First-principles data

RuAl [Pm3̄m, no. 221], Ge dopant on an Al site by PBEsol + defect scattering theory (remark: not checked against measurements) -> dilute-limit defect resistivity per at.% 0.363 μΩ cm per at.%